* Ti(HF)NF₃ on the N/Ti-terminated (100) surface of TiN: rev-vdW-DF2 (remark: some starts fell apart, so it may be short-lived) Ti-N bond length within the adsorbate 1.74 Å